Computed values

* neutral S atom interacting with a neutral Y atom in vacuum, lowest electronic state found, the interaction energy over the bare nuclei's repulsion: scalar-relativistic r²SCAN (remark: not checked against measurements) screening function at an interatomic distance of 0.2 Å 0.253, screening function at an interatomic distance of 0.25 Å 0.194, screening function at an interatomic distance of 0.3 Å 0.152, screening function at an interatomic distance of 0.35 Å 0.123, screening function at an interatomic distance of 0.4 Å 0.101, screening function at an interatomic distance of 0.45 Å 0.0828
* SiH2(ads) on Mo3Si(110) with Si termination: RPBE//rev-vdW-DF2 (remark: the same calculation in rev-vdW-DF2 missed its lab check) energy of formation from SiH4(g) and H2(g) -0.60 eV
* β-Si3N4(0001) with 6.0 NH2 and 6.0 NH per nm², Si atom (in C4H12NSi; bonded to 2 H and N, and to N of the surface) of the adsorbed product of the step N-H* + SiH2(NEt2)2 → N-SiH2(NEt2)* + HNEt2, coverage 0.67 per nm²: PBEsol ΔSCF on r²SCAN+rVV10 geometries (remark: its lab check passed, but had no case like this; the product may have lower forms) Si 2p3/2 core-level binding energy (CLBE, from the surface's pre-adsorption vacuum level, aligned to one measured peak) 104.93 eV, ΔE_B(Si 2p3/2) relative to the substrate line 0.38 eV
* gaseous carbon dioxide (CO2), O atom (bonded to C; one of 2 alike), isolated molecule: r²SCAN on r²SCAN+rVV10 geometries O Bader charge (ground state) -1.12 e, Bader charge of O with the core hole (hole charge included) -0.56 e
* gaseous LuBr, name: lutetium monobromide: ωB97M-V//ωB97X-D3(BJ) (remark: more diffuse functions might bind the anion more) energy change on structural relaxation of the anion after vertical electron attachment -0.04 eV
* IrSi [Pnma], free-standing 0.47 nm diameter [010] nanowire, 4 atoms per repeat, as Ir2Si2, 300 K, current along the wire: PBEsol on rescaled r²SCAN geometries (remark: not checked against measurements) ballistic Landauer conductance 1.47 G₀, ballistic conductance per unit cross-sectional area 0.658 ×10¹⁵ S/m², Sharvin conductance per unit area relative to the bulk value 0.950, relative conductivity σ/σ_bulk (constant-τ approximation, same τ for both) 1.46
* Mn-substituted polar orthorhombic ZrO2 with Mn on 6.25% of cation sites and 3.12% of the O sites vacant to compensate it, stress-free, one quasi-random Zr30Mn2O62 cell, single domain, axis 1 the long one and 3 along the polarization as counted from fluorite: r²SCAN+rVV10 e33 (clamped-ion) 0.58 C m⁻², ionic contribution to the piezoelectric coefficient e33 -1.88 C m⁻², C33 at fixed internal atomic coordinates 406 GPa
* the gas-phase dissociation GeFCl → GeCl + F: PBE0-D3(BJ)//ωB97X-D3(BJ) (remark: not checked against measurements) bond dissociation energy at 0 K 5.30 eV
* regular Al–O bond near the amorphous Al2O3/bixbyite In2O3(001) heterojunction, 2.0 Å into the amorphous Al2O3 from interface 2, total charge 0, reaction: Al-O + H2 → Al-H + H-O: DFT (r2SCAN) (remark: one path at one site in one model; may include a change elsewhere in the stack; an end point may not be fully relaxed; not checked against measurements) TS energy referenced to the separated reactants, neutral site and gas-phase H2 2.42 eV, energy of the final state with respect to the neutral site plus free H2 1.84 eV
* gas-phase dissociative electron attachment e⁻ + nPrCHO → CH3CH2CHCHO⁻ + H, parent molecule: butanal: PBE0-D3(BJ)//ωB97X-D3(BJ) (remark: not checked against measurements) thermodynamic threshold energy at 0 K 2.08 eV
* cubic AlIr [#221], Al lattice sites left vacant at random, 11.8 per 100 lattice sites, or 24% of the Al sites, atoms at rest, averaged over directions: LDA + Kubo-Greenwood on PBEsol geometries (remark: not checked against measurements; spin-orbit coupling, which is left out, would probably raise it) residual electrical resistivity 40.5 μΩ-cm, residual resistivity per unit defect concentration 3.4 μΩ cm per % of sites
* clean monoclinic HfO2(-111) slab, F atom (bonded to S; one of 5 alike) of intact adsorbed SF6, coverage 0.76 per nm²: PBEsol ΔSCF on r²SCAN+rVV10 geometries (remark: not checked against measurements; less sure, as electrons probably drifted into a level that the hole pulls down) F 1s binding energy shift relative to F bonded to S in gas-phase SF6 -0.47 eV